First-principles data

Within PBEsol on HSE06 geometries, substitutional Ga paired with substitutional In in Si-I (charge -1, spin 1/2, about C3v symmetry, nucleus: Si with 3 Si at 2.34 to 2.35 Å and 1 Ga at 2.37 Å, 2.37 Å from the atom with the most spin, mean of 3 alike) (remark: rough, as it's sensitive to the k-mesh; the isotropic part lacks core polarization) is found to have an isotropic hyperfine interaction with the ²⁹Si nucleus of -0.38 MHz and a b(²⁹Si) (A∥ = a + 2b) of -2.50 MHz.